cubic HgMnSi (No. 216) by DFT-PBE (remark: not the ground state) => lowest q = 0 optical phonon frequency ν_opt (minus sign if imaginary) 138.8 cm^-1
tetragonal Sc2CuGa8 (No. 123) by DFT-r2SCAN => E_form -0.39 eV per atom